Computed values

InGaZnO₄ in a low-density amorphous state at 5.53 g/cm³, H atom (neighbours Zn at 1.69 Å (which has 4 O), In at 2.43 Å (4 O); nearest O at 2.27 and 2.60 Å) with the most spin in its sphere at interstitial H (charge 0; as H on metal; nearest metals Zn at 1.7 Å, In at 2.4 Å, Zn at 2.7 Å, Zn at 3.0 Å and Zn at 3.8 Å)
functional: DFT (r2SCAN)
remark: a learned potential made the glass; the structure isn't a minimum in HSE06; this form is never the stable one in HSE06
¹H Fermi contact hyperfine coupling: 829 MHz
¹H hyperfine interaction along the principal axis of weakest coupling: 827 MHz
¹H A-tensor principal value (middle by absolute value): 830 MHz
principal ¹H hyperfine coupling constant of greatest magnitude: 832 MHz